When Ba on Hf's site next to Ti on Hf's site in monoclinic HfO2 in P21/c (charge -2, atom: Ba with 8 O at 2.38 to 3.26 Å, part of the defect) is calculated with r²SCAN ΔSCF (remark: such values missed their lab check, which had only other elements), the Ba 3d core-level shift with respect to Ba_Hf in the -2 charge state is 0.40 eV, the Ba 3d initial-state CLS vs. Ba_Hf (q = -2) is 0.41 eV and the core-hole screening contribution to the Ba 3d binding-energy shift with respect to substitutional Ba_Hf with charge -2 is -0.01 eV.